DFT results

According to PET-OMat-S (machine-learned potential), In2S (space group No. 63) (-4.5% biaxial (001) strain at constant perpendicular cell length) has a softest optical mode frequency at q = 0 (negative if unstable) of -31.05 1/cm.
According to DFT (PBEsol), RhIn2 (space group No. 123) has a bulk modulus K of 110 GPa.
At the DFT (PBEsol) level, Hg2GeTe4 (space group I-42m) shows a cell volume per atom of 33 Å³/atom.
According to DFT (PBEsol), Au2ZnGa2 (space group No. 164) (in the Pt2ZnGa2 lattice) (remark: without LO-TO splitting) has a top zone-centre optical mode of 233 1/cm.
At the PET-OMat-S+D3(BJ) (machine-learned potential) level, B2PSb (space group No. 160) ([0001] axis strained uniaxially by +1.5%) shows an orientation-averaged phonon thermal conductivity at room temperature of 103.6 W/m-K, a phonon thermal conductivity perpendicular to the c-axis at room temperature of 135.2 W/m-K and an isotropic average of the lattice thermal conductivity tensor at room temperature in the absence of isotopic disorder of 120.9 W/m-K.
According to r2SCAN+SOC, Ta2Ti4C3 (space group No. 156) has a DOS within ~0.2 eV of EF of 0.867 states/eV per atom.
At the r2SCAN+rVV10 level, Li2TeBr6 (space group No. 148) shows an E_f of -1.2 eV per atom.
At the N12 level, ZnAgIn (space group No. 129) shows a cell volume per atom of 19 Å³/atom.
According to DFT (PBEsol), hR24-WB3 (space group R-3m) has an elastic constant C33 of 475.2 GPa, an elastic constant C44 of 277.8 GPa, a polycrystalline Poisson's ratio ν (Hill average) of 0.177, a longitudinal wave speed cL in a polycrystal of 7.978 km/s, a transverse elastic wave velocity in the polycrystal of 4.997 km/s and a θD from elastic constants of 785.7 K.
According to r2SCAN+rVV10, SnTeS4 (space group No. 10) (remark: without LO-TO splitting) has a top zone-centre optical mode of 329 1/cm.
At the DFT (PBEsol) level, Zr2N2Se (space group No. 194) (pressurized to 12 GPa) (remark: without LO-TO splitting) shows a top zone-centre optical mode of 655 1/cm.
According to SevenNet-0 (machine-learned potential), ScPd4Au (space group No. 216) has a bulk modulus K of 142 GPa.
At the DFT (r2SCAN) level, Zn3In (space group No. 139) (in the Pd3In lattice) shows an average nearest-neighbour interatomic distance of 2.780 Å and a ⟨d⟩ from the Zn site to its 12 NNs of 2.829 Å.
According to r2SCAN+SOC, Nb2VC3 (space group No. 123) has a DOS within ~0.4 eV of EF of 0.465 states/eV per atom.
At the DFT (r2SCAN) level, InCu2Sn4 (space group No. 166) (in the AgCu2Sn4 lattice) shows a DOS within ~0.2 eV of EF of 0.331 states/eV per atom.
At the PBEsol+DMFT level, TaRhPtPd (space group I-4m2) shows a maximum PM-phase persistent d-shell moment of 0.063 Bohr magnetons, a largest instantaneous d-shell moment m_inst of 1.229 Bohr magnetons and a m*/m_band of 1.056.